First-principles data

Q: What does transition-state theory on rev-vdW-DF2//r2SCAN+rVV10 give for the reaction Hf(MeCp)2Me2 → C14H19Hf* + H* (by C-H scission, on the surface's metal atoms; Hf(MeCp)2Me2 = dimethylbis(methylcyclopentadienyl)hafnium) on bare TiN(100) (1.78 nm² cell, gas at 10 Pa) (remark: this method missed its lab check on sticking probabilities; assumes that the H is carried off; other bonds change too)?
A: The log10 of net reaction events per site per second at 150 °C, disregarding competing reactions is -7.3, the log10 of net reaction events per site per second at 250 °C, disregarding competing reactions is -6.3, the log10 of net reaction events per site per second at 350 °C, disregarding competing reactions is -5.6 and the log10 of net reaction events per site per second at 450 °C, disregarding competing reactions is -5.0.

Q: What does r2SCAN+rVV10 give for the reaction O-[C3H9Si]* + MoO2Cl2 → O-MoO2Cl* + [C3H9Si]Cl at a full inhibitor layer of (dimethylamino)trimethylsilane (bound by SiMe3(NMe2) + H* → SiC3H9* + C2H7N; 3.1 per nm²) on hydroxylated monoclinic HfO2(-111) surface with 2.3 terminal and 2.3 bridging OH groups per nm² (lateral cell area: 1.31 nm²) (remark: not checked against measurements; an unconfirmed saddle)?
A: The apparent activation energy relative to the separated reactants is 0.44 eV and the Ea from the adsorbed state is 0.83 eV.